| Compound | Symmetry | System | Functional | Remark | Work function [eV] |
|---|---|---|---|---|---|
| Ag₂BaInSn | Imm2 | (100) surface, film thickness 9.4 Å | DFT-PBEsol | - | 3.20 |
| CoCu₃Ti₄ | I4mm | (100) surface, film thickness 8.6 Å | hybrid DFT (HSE06) | - | 4.19 |
| CuAl2-type AgIn₂ | - | (100) surface, film thickness 6.8 Å | hybrid DFT (HSE06) | - | 4.08 |
| GaHf₂N | R3m | (112̄0) surface, film thickness 6.3 Å | hybrid DFT (HSE06) | - | 3.35 |
| Ir3Co4 | R-3m | (11-20) surface, 6.6 Å film | DFT (r2SCAN) | - | 4.58 |
| Pt₅Ta | C2/m | (100) surface, film thickness 12.6 Å | hybrid DFT (HSE06) | - | 5.12 |
| Co₂SnZr₂ | Cmmm | (110) surface, film thickness 11.2 Å | DFT-PBEsol | - | 3.69 |
| FeHf₄Pt | P4/mcc | (101) surface, film thickness 4.2 Å | DFT (r2SCAN) | - | 3.74 |
| SrRu2Ge2 | Fddd | (010) surface, 7.8 Å film | DFT (LDA) | - | 4.34 |
| Ge₂OSc₄ | I4/mmm | (100) surface, film thickness 6.2 Å | hybrid DFT (HSE06) | - | 3.43 |
| IrNbTaTi | F4̄3m | (110) surface, film thickness 13.4 Å | DFT (LDA) | - | 4.15 |
| AlCuGa | P4/nmm | (100) surface, film thickness 4.1 Å | r2SCAN+D3(BJ) | doubtful | 4.56 |
| ordered Hf₀.₈Zr₀.₂C | I4/m | (100) surface, film thickness 14.6 Å | DFT (r2SCAN) | - | 3.73 |
| CrPt₅ | - | slab cut parallel to the (010) plane, roughly 12 Å in thickness, outermost Pt sites occupied by Ni | DFT-PBEsol | - | 4.70 |
| CrRu₂ | P6₃/mmc | (101̄0) surface, film thickness 3.6 Å | DFT (LDA) | - | 4.17 |
| AuInSr | Pnma | (100) surface, film thickness 15.3 Å | DFT-PBEsol | - | 3.82 |
| La6GaSn2 | - | (10-10) film, about 7 Å thick (on the ordered crystal's own axes), with Ce for the outermost La | DFT-PBEsol | - | 3.02 |
| YAgCu | I4mm | (110) surface, 5.0 Å film | DFT (r2SCAN) | - | 3.20 |
| Ca₃Ga₂Ge₂ | Immm | (010) surface, film thickness 8.9 Å | DFT-PBEsol | - | 3.52 |
| C₂FeSc | P4/nmm | (100) surface, film thickness 8.3 Å | r2SCAN+rVV10 | - | 3.70 |
| AgCuSb | P4/nmm | (001) surface, film thickness 12.6 Å | DFT-PBEsol | - | 4.53 |
| HfTaS2Te2 | - | sheet | DFT (r2SCAN) | - | 4.67 |
| Cu₄Pd₅ | I4/mmm | (101) surface, film thickness 10.1 Å | hybrid DFT (HSE06) | - | 4.83 |
| NZnZr₂ | R3̄m | (112̄0) surface, film thickness 6.5 Å | vdW-DF-cx | - | 2.63 |